Calculated properties

Task: estimate the the learned potential PET-MAD (on structures that it relaxed and DFT didn't) result for Ag₂SnCl₆ [P3̄1m, #162] (ion: Ag, by: vacancy).
Answer: Ag vacancy migration barrier from a machine-learned potential 0.15 eV and Ag vacancy migration barrier for 3D diffusion (machine-learning potential) 0.45 eV